4H-carborundum, Ir in an interstitial position (Irᵢ), 4H polytype, charge -1, atom: Si with 3 C at 1.84 to 2.03 Å and 1 Ir at 2.15 Å, 2.2 Å from the defect by DFT (r2SCAN) → QTAIM atomic charge of Si in the ground state 2.53 e, Si Bader charge variation ΔQ with respect to the perfect lattice -0.21 e
t-Hf₀.₅Zr₀.₅O₂ (101) slab in vacuum (P42/nmc, 6 cation layers), indexed on a 3.6 × 3.6 × 5.2 Å cell, Hf and Zr in alternate planes, 1×2 cell, bare, doped with 2 Y for Hf and 1 O vacancy per 90 Å² cell, dopants in the middle layers by r2SCAN on r2SCAN+rVV10 geometries (remark: not checked against measurements) → dopant formation energy with bixbyite Y₂O₃ as source and monoclinic HfO₂ as sink -0.215 eV per Y
reaction 3/7 Mo5Si3(s) + SiH3CH3(g) → 8/7 MoSi2(s) + MoC(s) + 3 H2(g) by optB88-vdW//rev-vdW-DF2 (remark: not checked against measurements) → reaction energy (electronic) 0.10 eV, reaction free energy at 200 °C with each gas at 1 bar -1.09 eV, reaction free energy at 300 °C with each gas at 1 bar -1.27 eV, reaction free energy at 400 °C with each gas at 1 bar -1.45 eV
electron-induced gas-phase heterolytic cleavage of SeCl(NiPr₂) to SeCl⁻ and NiPr₂⁺ with rearrangement of the cation by r2SCAN-D4//ωB97X-D3(BJ) (remark: not checked against measurements) → thermodynamic threshold (T = 0 K) 4.59 eV
antipolar Pbca-Hf₀.₅Zr₀.₅O₂ with 12.5% of the host cations replaced by yttrium and 6.25% by tungsten, stress-free, one quasi-random Hf13Zr13Y4W2O64 cell by DFT (LDA) (remark: not checked against measurements) → energy relative to the polar orthorhombic Pca2_1 phase -8.9 meV per formula unit
one Al atom filling a monovacancy 4.6 Å beneath the W(100) surface by RPBE on rescaled rev-vdW-DF2 geometries (remark: the same calculation in rev-vdW-DF2 missed its lab check on pure metals) → substitution energy E_sub (Al on the W site, elemental solid reference states) 0.46 eV
cubic Zn₄SeS₃ (space group P4̄3m, cubic), W in an interstitial position (Wᵢ), an ordered alloy, in the growth that favours it most, with chemical potentials relative to the elements of 0 eV for W by r2SCAN with HSE06 band edges (remark: a lower state may be missing; not checked against measurements) → defect formation energy at the valence band maximum (q = +2) 2.38 eV, defect formation energy at the valence band maximum (q = +1) 4.08 eV, defect formation energy at the valence band maximum (q = 0) 6.53 eV, defect formation energy at the valence band maximum (q = -1) 9.27 eV, defect formation energy at the valence band maximum (q = -2) 12.95 eV, formation energy with the Fermi level at midgap 5.41 eV
monoclinic HfO₂(001) after amination, with bridge-bonded NH₂ at 3.8 nm⁻² and bridge-bonded OH at 3.8 nm⁻², N atom (in C8H25N4Sn; bonded to 2 C and Sn, and to Hf of the surface) of reacted Sn(NMe2)4 (turned into C8H25N4Sn (with H from the slab, on Hf and N)), coverage 0.95 per nm² by r2SCAN on r2SCAN+rVV10 geometries (remark: the surface is metastable, as it has a lower form; other products may be lower) → atoms-in-molecules (AIM) charge on N in the ground state -1.21 e, Bader charge of N with the core hole (hole charge included) -1.18 e, number of electrons gained by the adsorbate on core-hole formation from Bader analysis, which overestimates the charge transfer 0.19
a-InGaZnO₄ model prepared by cooling at 3 K/ps, Zn atom (bonded to 4 O; 2.47 Å from the defect) at interstitial H (charge -1; as H on metal; nearest metals In at 1.8 Å, Zn at 2.5 Å, Ga at 2.9 Å, In at 3.1 Å and Ga at 3.1 Å) by DFT (r2SCAN) (remark: such values missed their lab check; a learned potential made the glass; usually not the lowest form at this charge; includes a lasting rearrangement of the glass; the sign means little, as η is near 1) → ⁶⁷Zn NQCC (C_Q) 23.4 MHz, EFG tensor asymmetry 0.90
surface reaction CH₃CH(CH₃)OH_ads → CH₃C(CH₃)OH_ads + H_ads on Ru(0001) with 4.9 × 10¹⁴ cm⁻² of preadsorbed C₂H₅, 1.02 nm² cell by RPBE//rev-vdW-DF2 (remark: the layer has a lower arrangement that the search missed; the search may have missed a lower arrangement of the layer) → saddle-point energy with respect to the gaseous reactant 2.54 eV, TS energy shift, covered minus clean surface, gas-referenced 1.40 eV
a Si dangling bond (backed by two Si and one O) near the interface of HfO2 on Si(001), 0.4 Å into the Si from interface 1, the upper (001) face of Si against HfO2, total charge 0, reaction: Si-H + H′2 → Si-H′ + HH′ by RPBE (remark: one path at one site in one model; the products have a lower arrangement; the same calculation in HSE06 missed its lab check) → energy of the final configuration relative to an isolated uncharged passivated centre and one H₂ molecule in vacuum 0.64 eV
hafnium zirconate (space group Pc, monoclinic), complex of Ga on the Hf site and Ta on the Hf site (GaHf–TaHf), polar orthorhombic phase, Hf and Zr in alternate (001) planes, charge -1, spin 1/2, about C1 symmetry, nucleus: O with 1 Ta at 2.11 Å, 2 Zr at 2.13 to 2.26 Å and 1 Hf at 2.27 Å, 2.11 Å from the atom with the most spin by PBEsol on HSE06 geometries → isotropic hyperfine parameter a for ¹⁷O 1.68 MHz, ¹⁷O anisotropic hfi parameter (A∥ − a)/2 -3.05 MHz, e²qQ/h for ¹⁷O 0.93 MHz, net unpaired spin inside the atomic Voronoi polyhedron 0.039 electrons
Zr₂Al₂O₇ in the amorphous state, reaction Zr-O + H2 → Zr-H + H-O of one molecule with one Zr-O bond, at one 2.17 Å bond picked as typical, with the attacked Zr bonded to 7 O, and the leaving O to 1 Al and 2 Zr at angles of 97° and 107° to the bond, with the molecule beside it, before it reacts by r2SCAN+rVV10 (remark: a learned potential made the glass) → partial charge of the attacked zirconium from Bader analysis 2.66 e, leaving O Bader charge -1.42 e, Bader charge on the attacking H atom of the molecule 0.01 e, atoms-in-molecules (AIM) net charge of the transferred hydrogen -0.05 e
H_i near a-SiO₂ on β-Ga₂O₃(2̄01), 1.5 Å into the amorphous SiO2 from interface 2, bonded to 1 O at charge +1, bonded to 1 Ga at charge -1, Fermi level at the VBM of β-Ga2O3, against H2 molecules by DFT (r2SCAN) (remark: one site in one model; the H stays a proton, with its electrons on the stack's own atoms; not checked against measurements) → E^f (q = 0) 1.08 eV
amorphous SiO₂ with 4.1×10¹⁴ OH/cm², reaction O-H* + O-SiMe2Cl* → (O)2SiMe2* + HCl (later ligand exchange; following O-H* + SiMe2Cl2 → O-SiMe2Cl* + HCl; the grafted Si is bonded to one O of the surface), 1.45 nm² cell by r2SCAN+rVV10 (remark: one patch of a glass that a learned potential made) → lower bound on the imaginary frequency of the transition state 97 cm^-1
gaseous TiOI, name: iodooxotitanium by binary-encounter-Bethe (BEB) theory on Hartree-Fock orbitals with an ωB97M-V threshold (remark: not checked against measurements; its ionization threshold is unsure) → total electron-impact ionization cross section Q_ion(10 eV) 0.0677 Å²